Simulation summary

r2SCAN+rVV10 run on Mo-substitutional Ru in freestanding ML 2H-MoTe2 finished: most stable charge with Fermi level in mid gap = 0.00 e
dielectric-dependent range-separated hybrid r2SCAN run on Cl on S's site in free-standing monolayer 2H-WS2 finished: most stable charge with Fermi level in mid gap = 1 e, highest stable charge = 1 e, lowest stable charge = -1 e
dielectric-dependent range-separated hybrid r2SCAN run on S-substitutional Ga in freestanding ML 2H-MoS2 finished: most stable charge with Fermi level in mid gap = 0.00 e, highest stable charge = 1 e, lowest stable charge = -1 e
r2SCAN+rVV10 run on an adatom of Se on free-standing monolayer WSe2 (2H) under 4% biaxial tension finished: most stable charge with Fermi level in mid gap = 0.00 e
HSE06 run on Au adatom on freestanding monolayer 1T-PtSe2 finished: most stable charge with Fermi level in mid gap = 0.00 e, highest stable charge = 1 e, lowest stable charge = -1 e
HSE06 run on SH on Se's site in free-standing monolayer InSe finished: most stable charge with Fermi level in mid gap = 1 e, highest stable charge = 1 e, lowest stable charge = -1 e
rev-vdW-DF2 run on magnesium ad-atom on a free-standing single sheet of hexagonal BN finished: most stable charge with Fermi level in mid gap = 0.00 e